bare Ru(0001), Ru atom (in C7H9Ru; bonded to 5 C, and to 3 Ru of the surface) of the adsorbed product of the step Ru(EtCp)2 → Ru(EtCp)* + EtCp*, coverage 0.99 per nm²
functional: PBEsol ΔSCF on r2SCAN+rVV10 geometries
remark: its lab check passed, but had no case like this; the product may have lower forms; less sure for a transition metal in a compound
binding energy of the Ru 3d5/2 photoemission line (zero at the Fermi level, calibrated using one measured line): 279.75 eV
EB(Ru 3d5/2) − EB(substrate Ru 3d5/2): -0.24 eV

a shorted capacitor of polar (Pca21) Hf0.5Zr0.5O2 (001) between O-ended RuO2(100) electrodes, 8 cation planes thick, ordered alloy, rutile RuO2 strained to fit the film, abrupt single-domain model, polarization counted from cubic fluorite, with 1/2 H added for each outermost cation at its top interface, polarized toward the top interface
functional: PBEsol on r2SCAN+rVV10 geometries
remark: not checked against measurements; an electrode reconstructed; sensitive to spin; sensitive to spin in the reference capacitor; the reference film became distorted at an interface
change in electron barrier height at the top interface relative to the stoichiometric interface: 0.11 eV

aqueous conversion of [Hf(C6H5O3)(OH)3(H2O)] (distorted octahedral, singlet, ligand bound by 1 carbonyl O and 1 phenolic O) to [Hf(C6H5O3)(OH)3(H2O)2] (pentagonal bipyramidal, singlet, ligand bound by 1 carbonyl O and 1 phenolic O), balanced by liquid water; ligand, in any protonation state: maltolate
functional: PBE0-D3(BJ)/SMD//B3LYP-D4 with no outer waters
remark: not checked against measurements
standard Gibbs free energy change at 25 °C: 31.0 kJ/mol

α-quartz GeO2, (N_O–N_O) defect complex, C1 geometry, q = +1
functional: RPBE at r2SCAN's lattice
bond length r(N–N) in the defect center: 1.366 Å

sublimation Al2(CH2SiMe3)4(OiPr)2(s) → Al2(CH2SiMe3)4(OiPr)2(g) (CH2SiMe3 has SMILES C[Si](C)(C)[CH2-]), molecular crystal, SG P-1, 2 f.u./primitive cell, hypothetical packing modeled on the In analog
functional: rev-vdW-DF2
remark: this method missed its lab check on differences between like compounds; this functional's sublimation energies depend on the pseudopotentials
electronic sublimation energy (no vibrational corrections): 158.7 kJ/mol
ΔH_subl at 298 K (est., static energy less 2RT): 153.8 kJ/mol
negative of the intermolecular lattice energy: 169.0 kJ/mol
molecular relaxation energy (gas-phase minimum minus isolated molecule at its crystal geometry): -10.3 kJ/mol

cubic Y2O3 (Ia-3), Co on Y's site, on the Y site with 6 O neighbours at a mean 2.28 Å, net spin 3 μB at charge +1 and 4 μB at charge 0, in a metastable form at charge +1
functional: HISS
remark: the same atoms are lower as another defect; the host also self-traps holes; such barriers missed their lab check, and real ones can be far lower
height of the crossing point above the initial-state minimum in the configuration coordinate diagram, hole capture at q = 0: 0.00 eV
Marcus activation energy for hole capture by the defect in charge state 0: 0.02 eV

Ge dangling bond (backed by two O and one Ge) with P in place of the Ge near the interface of GeO2 on Ge(001) (model 2), 1.2 Å deep in a-GeO2, measured from interface 1
functional: r2SCAN
remark: one site in one model; a metastable level in HSE06; the defect moves or rebonds away from this site; its depth differs with its charge; the same calculation in HSE06 missed its lab check
thermodynamic transition level ε(+2/+1) relative to the Ge valence band maximum: 0.11 eV

(001) surface of monoclinic ZrO2, hydroxylated with 7.5 bridging OH per nm², reaction O-TiCl3* + H2O → O-TiCl2(OH)* + HCl (co-reactant's ligand exchange; following O-H* + TiCl4 → O-TiCl3* + HCl; the grafted Ti is bonded to two O and one OH of the surface), cell area 1.07 nm²
functional: transition-state theory on rev-vdW-DF2//r2SCAN+rVV10
remark: r2SCAN+rVV10 missed its lab check on barriers; a lower path may exist; the barrier may be largely the molecule's release from another site
log10 k for the surface reaction of the adsorbed reactant (k in s⁻¹, 400 °C): 0.8

(V_O + H) near the interface of amorphous SiO2 with overlying orthorhombic Hf0.5Zr0.5O2(100), 0.6 Å deep in a-SiO2, measured from interface 1
functional: r2SCAN
remark: one site in one model; the passivant doesn't stay bonded at the defect; this method missed its lab check
equilibrium O-H bond length, charge state +3: 0.973 Å
harmonic O-H bond-stretching frequency, q = +3: 3639 cm-1
anharmonic O–H stretching frequency, charge state +3: 3457 cm-1
harmonic ν̃(O–D) for defect charge +3: 2649 cm-1
anharmonic O–D stretching-mode wavenumber (q = +3): 2552 cm-1

gaseous NbF4(OiPr)⁺, doublet, cation of: tetrafluoro(isopropoxo)niobium
functional: ωB97X-D3(BJ)
remark: the ion is at best metastable
q_Hirshfeld(Nb): 1.24 e
minimum Hirshfeld atomic charge q(F): -0.17 e
maximum Hirshfeld partial charge among the F atoms: -0.15 e
Hirshfeld charge on the isopropoxide ligand: 0.43 e
Hirshfeld ρs(Nb): 0.01
minimum stockholder (Hirshfeld) spin population at an individual F atom: 0.00

Nb4N3 (I4/mmm), Mg impurity, chemical potentials bounded by the elemental phases or spontaneous vacancy formation, competing compounds not considered
functional: r2SCAN
remark: this method missed its lab check
activation energy for Nb-vacancy-mediated diffusion at equilibrium under Nb-rich conditions, referenced to the most stable site: 5.13 eV
N-rich equilibrium activation enthalpy of diffusion via V_Nb, with its most stable site as the zero of energy: 3.50 eV

Al2Y (Fd-3m), (N_i–Vac_Al) defect complex
functional: RPBE
remark: not checked against measurements
defect formation energy relative to the lowest-energy N site at the Al-rich limit where a native defect becomes spontaneous: 2.02 eV
defect formation energy relative to the lowest-energy N site at the Y-rich limit where a native defect becomes spontaneous: 0.86 eV
formation energy relative to the most stable N site, at the midpoint of the chemical potential range: 1.44 eV

InN (space group P63mc) with 1.39% O occupancy of the N sites (4.5×10²⁰ O atoms per cm³), non-SOC calculation, ordered array of neutral impurities, host at its undoped r2SCAN lattice constants
functional: r2SCAN
remark: not checked against measurements
Fermi energy measured from the bottom of the conduction band for rigid filling of the undoped host bands with as many electrons: 1.253 eV
D(EF) for rigid bands of the pure host at matched electron density: 1.1e+21 per eV per cm³

SiI3OCH(CH3)2* → SiI2OCH(CH3)2* + I* on Si/Ti-terminated Ti5Si3(0001)
functional: harmonic transition-state theory on rev-vdW-DF2
remark: this method missed its lab check on barriers; the program warned about an electronic state; it probably has a faster way to split
log₁₀(k_−1/s⁻¹), reverse step, per site with θ = 1 for each reacting adsorbate, T = 300 °C: -9.1
reactive sticking coefficient at 300 °C (log10): 0.0

CaO (100) surface, no adsorbates, reaction Ca(tfac)* + Htfac(g) → Ca(tfac)2* + H* (on O) (tfac = trifluoroacetylacetonate) at a top Ca atom (originally bonded to 5 O), 1.37 nm² supercell
functional: ωB97M-V//r2SCAN+rVV10
remark: not checked against measurements
reaction energy of the ligand uptake step: -2.61 eV

α-quartz SiO2, (Ge_Si–Hf_Si) defect complex, charge -1, spin 1/2, about C1 symmetry, nucleus: O with 1 Si at 1.59 Å and 1 Ge at 1.83 Å, 1.83 Å from the atom with the most spin
functional: HSE06
remark: a lower, rearranged state exists
net p-electron spin within the atom's projector augmented-wave sphere: 0.097 electrons

free-standing (210) slab of antipolar orthorhombic (Pbca) HfO2 with 8 cation layers, H2O adsorbed on both surfaces at 6 per 73 Å² each, indexed to lattice parameters 10.0, 5.2 and 5.0 Å
functional: r2SCAN+rVV10
remark: this method missed its lab check
surface energy σ (mean of both faces, relative to the crystal and free H2O at 0 K): -0.29 J m⁻²
ΔE_ads per H2O vs. the bare slab (exothermic if negative): -1.778 eV

amorphous solid Co65Ta35, melt-quenched, FM initial guess, ions held fixed
functional: r2SCAN + Kubo-Greenwood on PBEsol geometries
remark: the same calculation in PBEsol missed its lab check on glasses; from only two cells; some moments ended antiparallel, which may not be the lowest order; this functional tends to overestimate metals' moments; a learned potential made the glass
spin-resolved residual resistivity, spin parallel to the initial moments: 320 uOhm cm
ρ0↓ with ↓ antiparallel to the starting moments: 360 uOhm cm

SiO2/Si0.75Ge0.25(110) stack with the Si0.75Ge0.25 coherently strained to silicon, O atom (bonded to 1 B at 1.36 Å and 1 Si at 1.63 Å with an angle of 141°; bonded to the added B; 1.7 Å into the amorphous SiO2 from the interface) at a Si dangling bond (backed by two O and one Si) with B in place of the Si (charge 0; 1.1 Å into the amorphous SiO2 from the interface) in a stack
functional: HSE06
remark: one small model of the interface
ground-state intrinsic atomic orbital (IAO) charge on the oxygen atom: -0.67 e

Co interstitial in a-LaAlO3, charge state +2, averaged over cells
functional: r2SCAN
remark: a learned potential made the glass
QTAIM charge of Co at the start of migration: 1.29 e
net spin moment at the start of migration: 3 Bohr magnetons
first-neighbor distance of Co at the starting point of the migration path: 1.96 Å
E_strain of the glass (initial state of migration): 3.66 eV

clean β-Si3N4(0001) slab, band of the rock of CH3 bonded to N (mixed with the antisymmetric N-C stretch of CH3 bonded to N; the 3rd highest in wavenumber of 3 such; one mode per cell) at the reacting site after the step SiMe3(NMe2) → SiMe3* + NMe2*, 1.5 nm² surface cell
functional: rev-vdW-DF2
remark: such values missed their lab check in r2SCAN+rVV10; the product may have lower forms
harmonic frequency: 1051 cm-1

P/Ti(0001) (single adatom)
functional: PBEsol
remark: the program warned about an electronic state
distance to the closest Ti atom at the energetically most favorable site: 2.37 Å
height h at the preferred adsorption site, above the top atom of the clean surface: 1.48 Å
absolute value of the Hirshfeld-projected spin moment on the adatom, most stable site: 0.00 Bohr magnetons

initially bare (110) surface of rutile SnO2 after exchanging 2.3 oxygen atoms per square nanometer for 2 fluorine atoms apiece, reaction O(surface) + 2 HF(g) → 2 F(surface) + H2O(g), 1.29 nm² supercell
functional: (RPA+rSE)@PBEsol//r2SCAN+rVV10
remark: not checked against measurements; sensitive to the slab's thickness
ΔEr averaged over coverage from 0 to this value: -1.91 eV

Si(100)-(2×1), with one H on each dimer atom, etch step (*Si)2SiBr2 + Br(g) → (*Si)SiBr3 + *Si• (Br• breaking the Si-Si back bond; once the site has reacted with 1 HBr), 1.18 nm² cell
functional: rev-vdW-DF2//r2SCAN+rVV10
remark: not checked against measurements; the path was followed in a higher electronic state; without the halogen atom's spin-orbit coupling
ΔE_rxn (separated reactants → product): -1.31 eV